DFT results

According to HSE, monoclinic Sc3Y5As4P4 [C2/m] has a ΔH_mix relative to Y5Sc3As8 (R-3m) and Y5Sc3P8 (R-3m) of 7.117 meV per atom.